Simulation summary

At the the study of adsorption in HSE06 (starting from r²SCAN's structures) level, Al4Zn(0001) [R-3m] shows an adsorption energy of O by HSE06 of -1.74 eV.